Computed values

When PbSiCSn in Cm, No. 8 (P = 1.5 GPa) is calculated with PET-MAD-S 1.6 (machine-learned potential), the average volume per atom is 20.6 Å3/atom.
We ran PBE on In2AlN3 in Cmc21 (-2.4% biaxial strain in the (100) plane) and found that its harmonic average of the effective mass of holes over crystal directions is 0.354 m₀, its strain energy is 13.20 meV/atom and its mean in-plane stress (negative in compression) is -6.268 GPa.
When WS3 in P4/ncc, No. 130 is calculated with PET-MAD-S 1.6 (machine-learned potential) (remark: doubtful: it includes the strain energy of another functional's geometry), the E_form is -0.29 eV atom⁻¹.
We ran PBEsol on Sc3InN4 in C2/m, No. 12 and found that its theoretical direct band gap is 1.398 eV.